DFT results

Compound; Symmetry; System; Functional; Remark; Result
Mn2Fe3; C2/m; (001) surface, 13.3 Å film; PBEsol; -; "density of states N(E) averaged over approximately EF ± 0.2 eV 1.143 states/eV per atom; electron spin polarization in an energy window around EF 34.34 %; maximum site-projected spin moment 3.281 Bohr magnetons"
(001)-oriented TaMo2 surface; #63; slab thickness = 6.7 Å; PBEsol; doubtful; density of states N(E) averaged over approximately EF ± 0.2 eV 1.101 states/eV per atom
TiSi; P63/mmc; -; WC; doubtful; density of states N(E) averaged over approximately EF ± 0.2 eV 0.522 states/eV per atom
YCu; -; film with its surfaces parallel to the (110) planes, ~7 Å thick, outermost Y replaced by Sc; PBEsol; -; density of states N(E) averaged over approximately EF ± 0.2 eV 1.067 states/eV per atom
NbWO4; #8; 2D slab, thickness of 2 layers; LDA; -; density of states N(E) averaged over approximately EF ± 0.2 eV 0.326 states/eV per atom
(010)-oriented YAlGe surface; #63; slab thickness = 20.6 Å; PBEsol; doubtful; density of states N(E) averaged over approximately EF ± 0.2 eV 0.356 states/eV per atom
NaCl-type lanthanum monoselenide; -; -; r²SCAN; -; "density of states N(E) averaged over approximately EF ± 0.2 eV 0.596 states/eV per atom; avg. Fermi velocity vF 6.961 10⁵ m/s"
(11-20)-oriented PtNiAl3 surface; #156; slab thickness = 6.2 Å; r²SCAN; -; density of states N(E) averaged over approximately EF ± 0.2 eV 0.357 states/eV per atom
RuCuAl4; #97; -; r²SCAN; -; density of states N(E) averaged over approximately EF ± 0.2 eV 0.460 states/eV per atom
CuNi3; -; film with its surfaces parallel to the (111) planes, ~8 Å thick, outermost Cu replaced by Pt; r²SCAN; -; "density of states N(E) averaged over approximately EF ± 0.2 eV 0.948 states/eV per atom; electron spin polarization in an energy window around EF -79.47 %; maximum site-projected spin moment 0.800 Bohr magnetons"
NbMoSe4; #8; 2D slab, 1L; r²SCAN+D3(BJ); -; density of states N(E) averaged over approximately EF ± 0.2 eV 0.543 states/eV per atom
MgZr2TiBi2; #71; -; PBE; -; density of states N(E) averaged over approximately EF ± 0.2 eV 0.657 states/eV per atom
(100)-oriented HfTiGe2Si2 surface; #5; slab thickness = 8.8 Å; PBEsol; -; density of states N(E) averaged over approximately EF ± 0.2 eV 0.492 states/eV per atom
NbMoN2; #187; -; PBE; -; density of states N(E) averaged over approximately EF ± 0.2 eV 0.446 states/eV per atom
(110)-oriented TaRe2 surface; #139; slab thickness = 4.5 Å; PBE; -; density of states N(E) averaged over approximately EF ± 0.2 eV 0.807 states/eV per atom
Ga2Cu; -; film with its surfaces parallel to the (110) planes, ~10 Å thick, outermost Ga replaced by In; LDA; -; density of states N(E) averaged over approximately EF ± 0.2 eV 0.317 states/eV per atom